1. SrCa2YPd (P4/mmm), neutral Sr interstitial, 30-atom cell: HSE06 density of states within about 0.4 eV of the Fermi energy 0.824 states/eV per atom
2. YZr₃ (#194), (0001) surface, 10.4 Å thick film: vdW-DF2 density of states within about 0.2 eV of the Fermi energy 1.284 states/eV per atom
3. CaRuCoAs₂ (#119): MACE-MPA-0 (machine-learned potential) bulk modulus 66 GPa
4. NaMg₂AlSeS₃ (#8): HSE06 formation energy from the elements -1.4 eV atom⁻¹
5. TiVO4 (Pmma), (110) surface, 7.9 Å film: HSE06 (remark: doubtful) calculated band gap Eg 1.0 eV
6. NaCl-type magnesium selenide, point defect Ga_Mg, on 1 of 16 sublattice sites: PET-OMAD-S (machine-learned potential) ΔE_sub 2.2 eV
7. Li₆CuB₄O₁₀ (#1), point defect V_O⁰ (site 4 of 10), cell size N_atoms = 42: r2SCAN total magnetic moment per cell 0.000 μ_B, largest atomic spin magnetic moment 0.000 μ_B
8. MgAuZn2 (I-4m2), (100) surface, 6.1 Å film: HSEsol+SOC calculated band gap Eg 0.0 eV
9. Co₄Pt₃Ni (#71), (010) surface, 7.5 Å thick film: r2SCAN density of states within about 0.2 eV of the Fermi energy 0.898 states/eV per atom, degree of spin polarisation around EF -69.51 %, largest atomic spin magnetic moment 2.196 μ_B
10. Ca₂MnTaO₆ (#11), point defect V_Ta⁰, cell size N_atoms = 40: r2SCAN+rVV10 total magnetic moment per cell 11 μ_B, largest atomic spin magnetic moment 2.589 μ_B
11. CaScAu₄ (#123), (101) surface, 13.3 Å thick film: PBEsol density of states within about 0.2 eV of the Fermi energy 0.493 states/eV per atom
12. Fe₂IrRh₆ (#12), (001) surface, 6.4 Å thick film: PBEsol density of states within about 0.2 eV of the Fermi energy 1.542 states/eV per atom, degree of spin polarisation around EF -6.82 %, largest atomic spin magnetic moment 2.871 μ_B
13. polar orthorhombic zirconium dioxide, (110) surface, 3.6 Å thick film: HSEsol CBM depth below vacuum 1.9 eV; vs experiment: ZrO2 (phase not stated): electron affinity = 2.07 eV
14. Cs₂PdSb₂ (#15), point defect Au_Pd, on 1 of 6 sublattice sites: LDA calculated widest band gap in the vicinity of the Fermi level 0.731 eV, calculated gap between the highest occupied and lowest unoccupied levels 0.000 eV
15. Cs₂Te₃ (#36): PBEsol (remark: doubtful) orientationally averaged effective hole mass (harmonic average) 0.556 m₀
16. Li4Cl3Br (Pm-3m), Ag substituting for Li (next to 6 Cl), 1 in 16: SCAN calculated widest band gap in the vicinity of the Fermi level 4.768 eV, calculated gap between the highest occupied and lowest unoccupied levels 4.768 eV
17. AgCrTeF₂ (#10), point defect Cl_F, on 1 of 12 sublattice sites: PBEsol density of states within about 0.4 eV of the Fermi energy 0.264 states/eV per atom, degree of spin polarisation around EF 56.96 %, total magnetic moment per cell 20.31 μ_B, largest atomic spin magnetic moment 2.844 μ_B
18. Ru₂Si (#62), point defect Mn_Si, on 1 of 8 sublattice sites: r2SCAN ΔE_sub 1.7 eV
19. Cd4S3Te (R3m): SG4 calculated band gap Eg 0.0 eV
20. In₂AlAs₂Sb (#8), (010) surface, 10.8 Å thick film: LDA (remark: doubtful: it includes the strain energy of another functional's geometry) surface energy 0.6 J/m^2
21. CaSn₂O₃ (#62), point defect N_O (site 2 of 2), N doping level: 8.33%: HSE06+D3(BJ) calculated widest band gap in the vicinity of the Fermi level 0.951 eV, calculated gap between the highest occupied and lowest unoccupied levels 0.750 eV, total magnetic moment per cell 1 μ_B, largest atomic spin magnetic moment 0.464 μ_B
22. MoVS₃Te (#187), point defect Vac_S⁰ (site 3 of 3), cell size N_atoms = 36: rVV10 density of states within about 0.4 eV of the Fermi energy 0.417 states/eV per atom, degree of spin polarisation around EF -13.44 %, total magnetic moment per cell 3.111 μ_B, largest atomic spin magnetic moment 0.706 μ_B
23. YAu₂ (#139), point defect In_Au, on 1 of 18 sublattice sites: PBEsol density of states within about 0.4 eV of the Fermi energy 0.348 states/eV per atom
24. PtAgBi₂ (#164): HSE06 (remark: doubtful: it includes the strain energy of another functional's geometry) formation energy from the elements -0.2 eV atom⁻¹